Computed values

Crystal  Symmetry  Case  Functional  Remark  E_vac − E_VBM [eV]
Cs2AuCdO  P21/m  (010) surface, 4.9 Å film  PBEsol  -  2.88
ordered In0.6Al0.4As0.8Sb0.2 (010)  Imm2, no. 44  film thickness 8.5 Å  HSE06  -  5.09
Cs2CaCdI6  -  (10-10)-cut slab, ~7 Å thick, outermost I replaced by Cl  HSE06  -  6.02
TaWReS6  Cm  sheet, 2 layers  r2SCAN  doubtful  5.45
Al2O3  C2/c  (110) surface, 9.3 Å film  HSE06  -  8.88
ordered PbS0.5Se0.5 (100)  Pmn2_1, no. 31  film thickness 8.6 Å  PBEsol  -  4.55
Rb2Sb2Al2O7 (10-11)  P-3m1, no. 164  film thickness 12.7 Å  HSEsol  -  5.52
Cs3H2F (001)  Immm, no. 71  film thickness 13.0 Å  HISS+SOC  -  3.88